Within r2SCAN, CaNiN (P42/mmc, tetragonal) is found to have a r2SCAN electrical resistivity anisotropy ratio (max/min) of 41.77.